According to rSCAN, cubic CsKTeCl$_{6}$ [F-43m] (remark: doubtful: it includes the strain energy of another functional's geometry) has an excess enthalpy over a mechanical mixture of Fm-3m Cs$_{2}$TeCl$_{6}$ and Fm-3m K$_{2}$TeCl$_{6}$ of 4.074 meV atom⁻¹.